First-principles data

## HfO<sub>2</sub>(-111) (monoclinic, hydroxylated, terminal OH 2.3/nm², bridging OH 2.3/nm²), band of the Hf-O stretch of OH bonded to Hf (one mode per cell) at the reacting site before the step O-H* + Hf(OMe)4 → O-Hf(OMe)3* + MeOH, 1.3 nm² cell
rev-vdW-DF2 results
remark: such values missed their lab check in r2SCAN+rVV10; less sure, as it couples to atoms that were held
harmonic wavenumber: 517 cm-1

## Al adatom on Al-terminated L12 Al3Zr(110), ideal cut, lowest-energy termination
DFT-r2SCAN results
remark: this method missed its lab check on pure metals' adatoms
migration barrier (along [001]): 0.87 eV
activation energy of diffusion, formation plus migration (along [001], stoichiometric crystal at 300 °C): 1.32 eV
migration barrier counted from the lowest metastable state on its path (along [001]): 0.46 eV
migration barrier (across [001]): 0.44 eV
activation energy of diffusion, formation plus migration (across [001], stoichiometric crystal at 300 °C): 0.90 eV

## bare W(110), reaction [CH2O]* + HfCp(NMe2)3 → NMe2* + [CH2O]Hf(C5H5)(NMe2)2* (HfCp(NMe2)3 = (cyclopentadienyl)tris(dimethylamido)hafnium) at a full inhibitor layer of trimethoxy(propyl)silane (bound by Si(nPr)(OMe)3 → SiC5H13O2* + CH2O* + ½ H2; 2.0 per nm²), 1.48 nm² cell
rev-vdW-DF2//r2SCAN+rVV10 results
remark: not checked against measurements; from a constrained structure, not a true saddle
transition-state energy (relative to the separated reactants): 2.32 eV
activation barrier (from the adsorbed state): 3.14 eV

## InGaZnO<sub>4</sub> with an amorphous structure, O atom (neighbours Ga at 1.88 Å (which has 4 O), Zn at 2.03 Å (4 O), In at 2.24 Å (5 O), In at 2.30 Å (5 O); 3.74 Å from the defect) at an O vacancy holding two H (charge +1; as H2; the missing O was bonded to 2 In and 1 Ga; nearest metals In at 2.1 Å, Ga at 2.3 Å, In at 3.0 Å, Ga at 3.7 Å and Ga at 3.8 Å)
LAK on r2SCAN geometries results
remark: a learned potential made the glass; it may ionize in a larger cell; this form is never the stable one in HSE06
net s spin on the atom (in its PAW sphere): 0.007 electrons
net p spin on the atom (in its PAW sphere): 0.032 electrons

## Cl⁻ + RuBr<sub>2</sub>⁺ ion-pair channel of gas-phase RuClBr<sub>2</sub> under electron impact
CCSD(T)//ωB97X-D3(BJ) results
remark: not checked against measurements; a ground state's spin is unsure
thermochemical threshold energy at 0 K: 8.29 eV

## bare wurtzite ZnO(10-10), ordered monolayer of the phosphonic acid C4H11O3P (R-PO(OH)2 → RPO3H* + H*, R = butyl, H* on a surface anion), 2.39 molecules per nm², 2 per cell
rev-vdW-DF2 results
remark: this kind of calculation missed its lab check; such tilts were far too large; protons moved, so the layer isn't quite the equation's product
mean tilt of the tails from the surface normal: 69.5 degrees

## unimolecular decomposition GeHF<sub>2</sub>Cl⁻ → Cl + GeHF<sub>2</sub>⁻ in vacuum
ωB97M-V//ωB97X-D3(BJ) results
remark: not checked against measurements
dissociation energy at 0 K: 2.45 eV

## a-SiO<sub>2</sub> (4.1 OH/nm²), methoxo(methyl)bis(methylcyclopentadienyl)hafnium adsorbed on a full inhibitor layer of trimethoxy(propyl)silane (bound by Si(nPr)(OMe)3 + H* → SiC5H13O2* + CH4O; 2.8 per nm²), 1.45 nm² cell
r2SCAN+rVV10 results
remark: not checked against measurements; one patch of a glass that a learned potential made; the slab has a lower form
molecular adsorption energy (negative if bound): -0.69 eV

## the gas-phase protolysis In(CH3)3 + HCOOH → In(HCOO)(CH3)2 + CH4
ωB97X-D3(BJ) results
reaction entropy at 298 K and 1 bar: -40.8 J/(mol K)
zero-point contribution to the reaction enthalpy: 1.0 kJ/mol

## clean Cu(100), ordered monolayer of the alkyne C10H18 (R-C≡CH → RCC* + ½ H2, R = octyl), 5.26 molecules per nm², 2 per cell
r2SCAN+rVV10 on rev-vdW-DF2 geometries results
remark: this kind of calculation missed its lab check; such changes were mostly too negative
change in work function on coating: -2.03 eV

## gaseous TeH⁻, singlet, anion of: tellurium monohydride
ωB97X-D3(BJ) results
Hirshfeld charge on the Te atom: -0.92 e
Hirshfeld charge on the H atom: -0.08 e

## F-terminated α-Al<sub>2</sub>O<sub>3</sub>(0001) (15.3 F/nm²), reaction AlCl3* → Al vacancy + AlCl3(g) at a top Al atom (originally bonded to 3 O and 3 F), 1.37 nm² cell
rev-vdW-DF2//r2SCAN+rVV10 results
remark: not checked against measurements; a state may be metastable
desorption energy of the etch product: 1.00 eV

## precomplex for the vapor-phase conversion of WCl<sub>5</sub> and SiH(OSiH<sub>3</sub>)<sub>3</sub> into W(Si(OSiH<sub>3</sub>)<sub>3</sub>)Cl<sub>4</sub> and HCl, doublet; second reactant: a molecular model of a hydride; surface modeled: silica
ωB97X-D3(BJ) results
W-Cl distance (bond that the reaction breaks): 2.33 Å
W-Cl Mayer bond order (bond that the reaction breaks): 1.00
H-Si distance (bond that the reaction breaks): 1.46 Å
H-Si Mayer bond order (bond that the reaction breaks): 0.99
W-Si distance (bond that the reaction forms): 3.42 Å
W-Si Mayer bond order (bond that the reaction forms): 0.00

## interstitial F at the (131) twin boundary in C54 TiSi2, 1.37 solute atoms per nm², with a the shortest axis and c the longest
RPBE results
remark: not checked against measurements
segregation energy from the same sort of site in bulk TiSi2 (negative if bound) (most stable site): -0.98 eV

## NiSi (013) twin boundary (MnP type)
r2SCAN + Landauer transport results
remark: this method missed its lab check on pure metals' clean boundaries
specific resistance: 1.24 fΩ m²
mean electron reflection probability: 39.5 %
Landauer conductance per area: 0.3181 ×10¹⁵ S/m²

## reaction AlH3(N(CH3)3)* → AlH3* + N(CH3)3* on Al-terminated θ-CuAl2(001)
harmonic transition-state theory on r2SCAN+rVV10//rev-vdW-DF2 results
remark: the same calculation in rev-vdW-DF2 missed its lab check on barriers
log10 of the forward rate constant in s⁻¹ (200 °C): 4.1
log10 of the forward rate constant in s⁻¹ (300 °C): 5.8
log10 of the forward rate constant in s⁻¹ (400 °C): 7.0
log10 of the backward rate constant in s⁻¹ (300 °C, per site at unit coverages): 8.1
log10 of the reaction probability per collision from the gas (300 °C): 0.0

## freestanding (100)-oriented tetragonal ZrO<sub>2</sub> (P42/nmc) thin film with a thickness of 8 cation layers, indexed on a 3.6 × 3.6 × 5.2 Å cell, with 1 × (O added as a peroxide) on each face per 37 Å² cell
r2SCAN on r2SCAN+rVV10 geometries results
remark: not checked against measurements; it may have no barrier to the lower form; rough, as the bare film leaves this phase; only metastable
energy change from the bare film (per O added as a peroxide, taking up O2, negative if favorable): 0.777 eV

## amorphous InZnO_x (In/Zn = 1/1), O atom (neighbours Zn at 1.85 Å (which has 4 O), In at 2.13 Å (6 O), In at 2.19 Å (6 O); 3.82 Å from the defect) at an O vacancy (charge 0; the missing O was bonded to 4 In; nearest metals In at 1.7 Å, In at 2.2 Å, In at 2.3 Å, In at 2.6 Å and Zn at 3.1 Å), 1 eV broadening, energy scale calibrated to ZnO's measured peak
LAK with a full core hole on r2SCAN geometries results
remark: such values missed their lab check; a learned potential made the glass; includes a lasting rearrangement of the glass
onset of the O K-edge absorption (where the cross-section reaches 0.25 Mb): 531.08 eV
centroid of the O K-edge absorption (over 528 to 548 eV): 538.54 eV
peak energy of the O K-edge absorption (1st of 3 peaks): 533.7 eV
peak energy of the O K-edge absorption (2nd of 3 peaks): 538.9 eV
peak energy of the O K-edge absorption (3rd of 3 peaks): 544.5 eV

## bare Mo(110), reaction MoCl5 → MoCl5* (between the inhibitors) at a full inhibitor layer of butylamine (bound by BuNH2 → C4H10N* + ½ H2; 5.9 per nm²), less one molecule per cell,, 1.54 nm² cell
optB88-vdW//r2SCAN+rVV10 results
remark: not checked against measurements
reaction energy (from the separated reactants to the adsorbed products): -4.70 eV

## otherwise clean Si(001)-2×1, reaction CH3* → CH2* + H* (decomposition of an adsorbed fragment; the group's H moves to a surface Si atom that is two bonds from its site, and its C atom bonds to a surface Si atom that is bonded to its site) at the two atoms of one dimer (Si-CH3 and Si-H), 2.36 nm² cell
RPBE//r2SCAN+rVV10 results
remark: r2SCAN+rVV10 missed its lab check on barriers; a bare dimer is flat rather than buckled in some state; a state with two lone dangling bonds may have a lower, spin-polarized form
activation barrier: 2.16 eV
reverse barrier: 1.46 eV

## amorphous InGaO_x (In/Ga = 1/5), Ga atom (neighbours O at 1.83, 1.84 and 1.89 Å; nearest metal Ga at 2.82 Å; 3.1 Å from the defect) with the most spin in its sphere at an O vacancy holding one H (charge 0; as H on metal; the missing O was bonded to 3 Ga; nearest metals Ga at 1.8 Å, Ga at 2.0 Å, Ga at 2.7 Å, Ga at 3.1 Å and Ga at 3.4 Å)
HSE06 on r2SCAN geometries results
remark: a learned potential made the glass; this form is never the stable one in HSE06
net s spin on the atom (in its PAW sphere): 0.146 electrons
net p spin on the atom (in its PAW sphere): 0.115 electrons
net d spin on the atom (in its PAW sphere): 0.009 electrons

## HI/(2×2)-O/Ru(0001) with a quarter monolayer of hcp-site O, coverage 0.99 per nm², intact
rev-vdW-DF2 results
remark: at best metastable, as a reacted form is lower in r2SCAN+rVV10
shortest bond from adsorbate I to surface Ru: 2.73 Å

## freestanding HfO<sub>2</sub> membrane with (001) faces and 6 cation layers, derived from the polar oIII polymorph (Pca2_1), polar axis c, 1×2 cell, with 2 × (OH⁻ added on the positive face and H⁺ added on the negative face), doped with 1 Al for Hf and 1 interstitial H per 52 Å² cell, dopants in the middle layers
r2SCAN+rVV10 results
remark: not checked against measurements
mean effective coordination number of Al: 5.8
mean bond length of Al: 1.931 Å
mean Bader charge of Al: 2.52 e
shortest distance from Al to H: 2.25 Å
mean change in the bond vectors far from the dopants: 0.03 Å

## InMe3 adsorbed on bare θ-TaN(0001), ending in Ta, coverage 1.12 per nm², intact
r2SCAN+rVV10 results
remark: the surface is metastable, as it has a lower form; at best metastable, as a reacted form is lower in r2SCAN+rVV10
deformation energy of the surface: 0.09 eV
deformation energy of the adsorbate: 0.17 eV
interaction energy of the deformed adsorbate and surface: -0.85 eV
nonlocal dispersion term of the adsorption energy: -0.43 eV